Computed values

4H-SiC, Te incorporated on the C sublattice (Te$_\text{C}$), 4H polytype, quasi-cubic C site, charge q = 0, defect density 1 × 10²⁰ cm⁻³, orientation-averaged by PBEsol (partly with r2SCAN force constants) + T-matrix and Boltzmann transport (remark: the same calculation in r2SCAN missed its lab check; from a small supercell, whose images affect the defect strongly) => lattice thermal conductivity κ$_{L}$ at 200 K 175 W/(m·K), lattice thermal conductivity κ$_{L}$ at 400 K 99.9 W/(m·K), lattice thermal conductivity κ$_{L}$ at 600 K 73.8 W/(m·K)